Formula & Method & Remark & Result \\
\hline
tetragonal SrWO$_4$ (101)/hexagonal CaIn$_2$P$_2$ (0001) stack & r2SCAN+rVV10 & - & separation work 0.53 J/m²; minimum interfacial distance 2.27 Å; dipole potential step across the interface -1.93 eV \\
hexagonal NbN (10$\bar{1}$0)/orthorhombic Li$_3$PO$_4$ (101) stack & r2SCAN+rVV10 & this method failed a lab check: work of separation & separation work 0.78 J/m² \\
cubic Cs (111)/hexagonal BN (0001) stack & r2SCAN+rVV10 & this method failed a lab check: work of separation & separation work 0.13 J/m² \\
hexagonal Sc$_2$O$_2$S (0001)/4H SiC (0001)A stack & r2SCAN+rVV10 & - & separation work 3.94 J/m²; minimum interfacial distance 1.71 Å; dipole potential step across the interface 0.04 eV \\